Computed values

Crystal & Symmetry & Case & Method & Remark & Result \\
\hline
AlS & P6$_3$/mmc, No. 194 & at 1.5 GPa & DD-RSH-CAM & - & calculated smallest direct gap 3.546 eV \\
ScAl$_2$Si$_2$ & P-3m1, No. 164 & - & PET-MAD-S 1.6 (machine-learned potential) & - & elastic constant C44 61.99 GPa; Poisson's ratio (Hill average) 0.280; longitudinal speed of sound in a polycrystal 7.105 km/s; transverse speed of sound in a polycrystal 3.929 km/s; elastic Debye temperature 493.5 K \\
Sr$_5$CaMg$_2$Ag$_4$ & I4/mmm, No. 139 & - & PBEsol & - & density of states within about 0.4 eV of the Fermi level 0.765 states/eV per atom; shear modulus (Hill average) 13.45 GPa; Young's modulus (Hill average) 34.84 GPa; elastic constant C11 49.88 GPa; elastic constant C12 16.21 GPa; elastic constant C13 22.58 GPa \\
Ba4CuZn & P4/mmm & - & PBEsol & without LO-TO splitting & top optical phonon 113 cm⁻¹ \\
Ca2CdSi & Fm-3m & - & r2SCAN+SOC & - & calculated band gap 0.0 eV \\
TiSn$_2$C$_3$ & P6$_3$mc, No. 186 & - & HSE06 & - & calculated smallest direct gap 2.564 eV \\
InSiS$_3$ & P-31m, No. 162 & +0.5% biaxial strain in the (0001) plane & HSE06+D3 & - & strain normal to the (0001) plane -0.066 % \\
Ti$_3$Mo$_2$Si$_2$C$_7$ & R3m, No. 160 & -0.75% biaxial strain in the (0001) plane & r2SCAN+rVV10 & - & volume 12 Å³ per atom \\
La4NiAl3 & Pmm2 & - & PBEsol & - & energy of formation -0.3 eV per atom \\
GaAlN2 & R3m & - & r2SCAN & - & lowest optical phonon at the zone centre (negative if imaginary) 117.8 cm⁻¹ \\
Ba$_3$Ti$_2$S$_6$ & I4/mmm, No. 139 & -1% biaxial strain in the (001) plane & MACE-MPA-0 (machine-learned potential) & - & energy relative to the unstrained cell 1.673 meV/atom; mean in-plane stress, positive in tension -1.050 GPa \\
BaZrWO$_6$ & P312, No. 149 & - & DD-RSH-CAM & - & calculated smallest direct gap 6.338 eV \\
ordered In$_{0.5}$Al$_{0.5}$S & P-1, No. 2 & - & PBEsol & doubtful & mean electronic relative permittivity 9.778; long-wavelength refractive index (mean over directions) 3.127 \\
CsBaP & P4/nmm, No. 129 & - & r2SCAN0 & - & calculated smallest direct gap 2.326 eV \\
W$_5$MoN$_6$ & P3m1, No. 156 & - & PET-OMat-S (machine-learned potential) & - & lowest optical phonon at the zone centre (negative if imaginary) 33.19 cm⁻¹ \\
Cd$_2$TiO$_4$ & C2/m, No. 12 & - & PBEsol & doubtful: two programs disagree under PBEsol & hole mass (harmonic mean over directions) 2.746 m_e \\